Calculated properties

Q: What does LAK on r2SCAN geometries give for an O atom (bonded to 1 In, 1 Ga and 2 Zn; 2.73 Å from the defect) at an O vacancy holding two H (charge 0; as two H on metals; the missing O was bonded to 3 In and 1 Zn; nearest metals Zn at 1.9 Å, In at 2.2 Å, In at 2.2 Å, In at 2.3 Å and Ga at 3.1 Å) in amorphous InGaZnO4 (cooled at 3 K/ps) (remark: such values missed their lab check; a learned potential made the glass)?
A: The quadrupole coupling C_Q of ¹⁷O is -2.87 MHz.